Compound, Space group, Functional, Remark, Result
GaISe, Pca2_1, r2SCAN+rVV10, -, formation enthalpy -0.64 eV atom⁻¹
C5GeSi4, I-4, r²SCAN, -, formation enthalpy -0.17 eV atom⁻¹
Be7NbPd, R-3m, r2SCAN+rVV10, the magnetic order is undecided, maximum local moment m_max 0.12 μ_B; magnetisation μ_0M 0.03 T; Fermi-level spin polarization magnitude 7 %; energy change from FM to the most stable non-FM ordering 1 meV per magnetic atom
Cl2F2Ti, I4_1/a, r²SCAN, -, magnetic moment 0.00 μB per atom